{"compound": "adsorbed Al(CH₃)ClI splitting into adsorbed AlClI and CH₃ on θ-CuAl₂(101) (Al/Cu-terminated)", "method": "RPBE//rev-vdW-DF2", "remark": "this method puts whole depositions too far uphill", "ΔEr (each adsorbed species calculated separately) [eV]": 0.16}
{"compound": "amorphous-phase CaMgSi₂O₆", "system": "reaction Mg-O + NH3 → Mg-NH2 + H-O of one molecule with one Mg-O bond, at one 2.01 Å bond picked for a low transition state, with the attacked Mg bonded to 4 O, and the leaving O to 1 Si, 2 Mg and 1 Ca at angles of 87°, 113° and 126° to the bond", "method": "rev-vdW-DF2 on r2SCAN+rVV10 geometries", "remark": "the same calculation in r2SCAN+rVV10 missed its lab check on reaction energies; a learned potential made the glass; other bonds change too; the search is unsure in glasses with a metal", "energy of reaction from the separated gas molecule and glass, negative when energetically favored [eV]": 0.43}
{"compound": "dissociation step *RuH(PF₃)₄ → *RuH(PF₃)₃ + *PF₃ on the (110) facet of RuAl terminated by both Al and Ru", "method": "optB88-vdW//rev-vdW-DF2", "remark": "this method puts whole depositions too far uphill", "ΔEr (each adsorbed species calculated separately) [eV]": -1.01}
{"compound": "Rh(cyclo-C(CHCH₃)CHCHCHCH)* → Rh* + cyclo-C(CHCH₃)CHCHCHCH* on Rh(100)", "method": "optB88-vdW//rev-vdW-DF2", "remark": "this method puts whole depositions too far uphill; an adsorbate's ring lies on the surface, and has nearly left its metal", "ΔEr (each adsorbed species calculated separately) [eV]": -0.17}
{"compound": "F-Si(100) surface (2×1, 1 F on each dimer atom)", "system": "etch step (*Si)2(*SiF)SiF + F2(g) → (*Si)2SiF2 + *SiF2 (F2 breaking the Si-Si dimer bond; doped with As; As in place of a subsurface Si, two bonds from the site), in-plane cell area of 1.18 nm²", "method": "HSE06-D3(BJ)//r2SCAN+rVV10", "remark": "not checked against measurements; a state is metallic, and so sensitive to the k-mesh; for very heavy doping, and the dopant's effect is uncertain by about 0.1 eV; its electronic state is in doubt", "energy of the product state with respect to the non-interacting reactants [eV]": -8.09}
{"compound": "amorphous Si3N4 with 4.3 NH2 and 4.3 NH per nm²", "system": "etch step (*N)2(*NH)SiF + HF(g) + NH3(g) → (*N)2SiF2 + *NH2 + NH3(g) (HF breaking the Si-N back bond (to *NH), with NH3 as the proton's relay), at the Si that starts bonded to F at 1.61, N at 1.70, N at 1.78 and N at 1.82 Å, whose 1.70 Å bond breaks, 1.16 nm² cell", "method": "HSE06-D3(BJ)//r2SCAN+rVV10", "remark": "not checked against measurements; its edge-sharing tetrahedra may be unusually reactive; one patch of a glass that a learned potential made; one site of one small amorphous model; other bonds change too; the surface is metastable, as it has a lower form", "reaction energy ΔEr (free reactants → free products) [eV]": 1.31, "E(adsorbed products) − E(separated reactants) [eV]": 1.16, "desorption energy E_des of the volatile product [eV]": 0.15}
{"compound": "clean (111) surface of Pt", "system": "reaction Ti(NMe2)4 → Ti(NMe2)3* + NMe2* (dissociative adsorption), surface supercell of 1.07 nm²", "method": "RPBE//r2SCAN+rVV10", "remark": "not checked against measurements; its electronic state is in doubt; other bonds change too", "overall reaction energy, from the separated reactants to the product [eV]": 1.21}
{"compound": "reaction Ir(C2H4)2(Cp)* → Ir(cyclo[CCHCHCHCH])(C2H4)2* + H* on Ir(100)", "method": "r2SCAN+rVV10//rev-vdW-DF2", "remark": "this method puts whole depositions too far uphill; an adsorbate's ring lies on the surface, and has nearly left its metal", "ΔEr (each adsorbed species calculated separately) [eV]": -3.82}
{"compound": "bond-breaking step that turns adsorbed SiF₂N(CH₃)₂ into adsorbed SiFN(CH₃)₂ plus fluorine adatom on Si/Ti-terminated Ti₅Si₃(0001)", "method": "RPBE//rev-vdW-DF2", "remark": "not checked against measurements; the program warned about an electronic state", "ΔEr (each adsorbed species calculated separately) [eV]": -0.63}
{"compound": "otherwise unpassivated AlSb(110) surface", "system": "reaction Cl* + H* → HCl(g) (recombinative desorption) at two top atoms that face each other across a trough (Al-Cl and Sb-H), surface supercell of 1.61 nm²", "method": "rev-vdW-DF2//r2SCAN+rVV10", "remark": "not checked against measurements", "reaction energy ΔEr to the isolated products [eV]": 1.24}
{"compound": "borosilicate glass with a 4:15 molar ratio of boron to silicon (model composition Si₃₀B₈O₇₂)", "system": "reaction Si-O + HCl → Si-Cl + H-O of one molecule with one Si-O bond, attack on Si bonded to 4 O, cleaving one typical 1.62 Å bond to O that bridges 2 Si at 151°", "method": "r2SCAN+rVV10", "remark": "this method missed its lab check on reaction energies; the glass is a bond-switching model", "energy of reaction from the separated gas molecule and glass, negative when energetically favored [eV]": 1.15}
{"compound": "fluorinated monoclinic ZrO2(-111), with 18.0 F per nm²", "system": "ligand transfer F* + NbCl5 → Cl* + NbFCl4, which hands Cl to a top Zr atom (originally bonded to 5 F and 3 O), 1.33 nm² cell", "method": "HSE06-D3(BJ)//r2SCAN+rVV10", "remark": "not checked against measurements; other bonds change too; the product has a lower form; the starting site has a lower form; the surface is metastable, as it has a lower form", "reaction energy ΔE = E(separated products) − E(separated reactants) [eV]": 0.90, "desorption energy of the product molecule [eV]": 1.38}